DFT results

Sc6GaP2Se3 (C2/m)
functional: DFT (r2SCAN)
average Sc Bader charge: 1.63 e
average Ga Bader charge: -1.76 e
average P Bader charge: -1.89 e
average Se Bader charge: -1.42 e

SiP2O7 (P6_3/m)
functional: DFT (r2SCAN)
average Si Bader charge: 3.39 e
average P Bader charge: 3.95 e
average O Bader charge: -1.61 e

MnRh6Ga5 (Cmmm)
functional: DFT (r2SCAN)
average Mn Bader charge: 0.89 e
average Rh Bader charge: -0.69 e
average Ga Bader charge: 0.65 e

Nb5SiB2 (I4/mcm)
functional: DFT (r2SCAN)
average Nb Bader charge: 0.86 e
average Si Bader charge: -1.56 e
average B Bader charge: -1.37 e

Ti3Te4 (C2/m)
functional: r²SCAN+rVV10
average Ti Bader charge: 1.35 e
average Te Bader charge: -1.01 e

Mn2CrTi3(PO4)6 (R3)
functional: r²SCAN+U
average Mn Bader charge: 1.63 e
average Cr Bader charge: 2.02 e
average Ti Bader charge: 2.38 e
average P Bader charge: 3.91 e
average O Bader charge: -1.49 e

K4Si(P2S6)2 (C2/c)
functional: r²SCAN+rVV10
average K Bader charge: 0.85 e
average Si Bader charge: 2.65 e
average P Bader charge: 1.47 e
average S Bader charge: -0.99 e

LaPd2GaGe (P4/nmm)
functional: DFT (r2SCAN)
average La Bader charge: 1.61 e
average Pd Bader charge: -0.83 e
average Ga Bader charge: 0.15 e
average Ge Bader charge: -0.10 e